Computed values

[r²SCAN with half a core hole] amorphous In-Ga-Zn oxide (In:Ga:Zn = 2:3:1), O atom (of a hydroxyl; neighbours In at 2.09 Å (which has 6 O), Ga at 2.15 Å (5 O), In at 2.29 Å (6 O); H at 0.978 Å; 0.98 Å from the defect) at interstitial H (charge +1; as a hydroxyl; nearest metals Ga at 2.5 Å, In at 2.6 Å, Ga at 2.7 Å, In at 2.9 Å and Ga at 2.9 Å), 1 eV broadening, energy scale calibrated to ZnO's measured peak (remark: such values missed their lab check; a learned potential made the glass): onset energy of the oxygen K-edge NEXAFS spectrum at the 0.25 Mb level = 533.77 eV, absorption-weighted mean photon energy ⟨E⟩ at the O K edge from 528 to 548 eV = 540.08 eV, O K-edge NEXAFS peak position (1st of 2) = 535.2 eV, position of the 2nd of 2 oxygen K-edge absorption peaks = 540.5 eV
[LAK with a full core hole on r²SCAN geometries] amorphous InGaZnO₄ with a low mass density of 5.53 g cm⁻³, O atom (neighbours Ga at 1.88 Å (which has 4 O), In at 2.04 Å (4 O), In at 2.07 Å (5 O); 2.35 Å from the defect) at an O vacancy (charge +2; the missing O was bonded to 2 In and 1 Ga; nearest metals In at 2.1 Å, In at 2.5 Å, Ga at 2.6 Å, Ga at 3.2 Å and Zn at 3.6 Å), spectral broadening 1 eV, measured ZnO peak used as the energy calibration standard (remark: such values missed their lab check; a learned potential made the glass; includes a lasting rearrangement of the glass): onset energy of the oxygen K-edge NEXAFS spectrum at the 0.25 Mb level = 531.79 eV, absorption-weighted mean photon energy ⟨E⟩ at the O K edge from 528 to 548 eV = 538.50 eV, O K-edge NEXAFS peak position (1st of 5) = 533.5 eV, position of the 2nd of 5 oxygen K-edge absorption peaks = 535.1 eV, E_peak (O K-edge absorption, peak 3 of 5) = 537.5 eV, O K-edge XAS peak position (4th of 5 peaks) = 542.3 eV
[r²SCAN with half a core hole] amorphous 3:2:1 indium-gallium-zinc oxide, O atom (neighbours Ga at 1.85 Å (which has 4 O), Ga at 1.88 Å (4 O), Zn at 1.96 Å (5 O), In at 2.52 Å (6 O)), quenched structure 3, no defects, broadening of 1 eV, energy axis shifted so the ZnO peak matches experiment (remark: such values missed their lab check; a learned potential made the glass): onset energy of the oxygen K-edge NEXAFS spectrum at the 0.25 Mb level = 532.71 eV, absorption-weighted mean photon energy ⟨E⟩ at the O K edge from 528 to 548 eV = 539.31 eV, O K-edge NEXAFS peak position (1st of 2) = 536.0 eV, position of the 2nd of 2 oxygen K-edge absorption peaks = 540.1 eV
[LAK with a full core hole on r²SCAN geometries] amorphous indium gallium oxide with an atomic In:Ga ratio of 1:5, O atom (neighbours Ga at 1.86 Å (which has 4 O), Ga at 1.87 Å (5 O), Ga at 2.09 Å (5 O)), quenched structure 3, no defects, broadening of 1 eV, energy axis shifted so the ZnO peak matches experiment (remark: such values missed their lab check; a learned potential made the glass): onset energy of the oxygen K-edge NEXAFS spectrum at the 0.25 Mb level = 532.61 eV, absorption-weighted mean photon energy ⟨E⟩ at the O K edge from 528 to 548 eV = 538.80 eV, O K-edge NEXAFS peak position (1st of 3) = 534.3 eV, position of the 2nd of 3 oxygen K-edge absorption peaks = 539.8 eV, E_peak (O K-edge absorption, peak 3 of 3) = 543.9 eV
[LAK with a full core hole on r²SCAN geometries] amorphous indium gallium oxide with an atomic In:Ga ratio of 1:2, O atom (neighbours Ga at 1.91 Å (which has 6 O), In at 2.09 Å (5 O), In at 2.23 Å (6 O)), quenched structure 7, no defects, broadening of 1 eV, energy axis shifted so the ZnO peak matches experiment (remark: such values missed their lab check; a learned potential made the glass): onset energy of the oxygen K-edge NEXAFS spectrum at the 0.25 Mb level = 531.47 eV, absorption-weighted mean photon energy ⟨E⟩ at the O K edge from 528 to 548 eV = 538.79 eV, O K-edge NEXAFS peak position (1st of 3) = 534.5 eV, position of the 2nd of 3 oxygen K-edge absorption peaks = 540.6 eV, E_peak (O K-edge absorption, peak 3 of 3) = 546.4 eV
[LAK with a full core hole on r²SCAN geometries] amorphous 1:3:6 indium-gallium-zinc oxide, O atom (neighbours Ga at 1.83 Å (which has 4 O), Zn at 1.93 Å (4 O), Zn at 1.93 Å (4 O)), quenched structure 7, no defects, broadening of 1 eV, energy axis shifted so the ZnO peak matches experiment (remark: such values missed their lab check; a learned potential made the glass): onset energy of the oxygen K-edge NEXAFS spectrum at the 0.25 Mb level = 532.09 eV, absorption-weighted mean photon energy ⟨E⟩ at the O K edge from 528 to 548 eV = 538.63 eV, O K-edge NEXAFS peak position (1st of 2) = 534.0 eV, position of the 2nd of 2 oxygen K-edge absorption peaks = 537.1 eV
[r²SCAN with half a core hole] amorphous gallium zinc oxide with an atomic Ga:Zn ratio of 1:1, O atom (neighbours Ga at 1.87 Å (which has 4 O), Zn at 1.90 Å (3 O), Zn at 1.97 Å (4 O), Zn at 2.15 Å (4 O); 2.75 Å from the defect) at an O vacancy (charge +2; the missing O was bonded to 4 Zn; nearest metals Zn at 2.3 Å, Zn at 2.5 Å, Zn at 2.7 Å, Zn at 2.7 Å and Ga at 3.3 Å), spectral broadening 1 eV, measured ZnO peak used as the energy calibration standard (remark: such values missed their lab check; a learned potential made the glass): onset energy of the oxygen K-edge NEXAFS spectrum at the 0.25 Mb level = 532.27 eV, absorption-weighted mean photon energy ⟨E⟩ at the O K edge from 528 to 548 eV = 539.17 eV, O K-edge NEXAFS peak position (1st of 5) = 534.4 eV, position of the 2nd of 5 oxygen K-edge absorption peaks = 536.1 eV, E_peak (O K-edge absorption, peak 3 of 5) = 537.6 eV, O K-edge XAS peak position (4th of 5 peaks) = 541.8 eV
[r²SCAN with a full core hole] amorphous gallium zinc oxide with an atomic Ga:Zn ratio of 1:5, O atom (neighbours Zn at 1.91 Å (which has 4 O), Zn at 1.92 Å (4 O), Zn at 1.99 Å (5 O), Zn at 2.05 Å (4 O)), quenched structure 6, no defects, broadening of 1 eV, energy axis shifted so the ZnO peak matches experiment (remark: such values missed their lab check; a learned potential made the glass): onset energy of the oxygen K-edge NEXAFS spectrum at the 0.25 Mb level = 532.01 eV, absorption-weighted mean photon energy ⟨E⟩ at the O K edge from 528 to 548 eV = 539.05 eV, O K-edge NEXAFS peak position (1st of 3) = 534.3 eV, position of the 2nd of 3 oxygen K-edge absorption peaks = 540.5 eV, E_peak (O K-edge absorption, peak 3 of 3) = 547.4 eV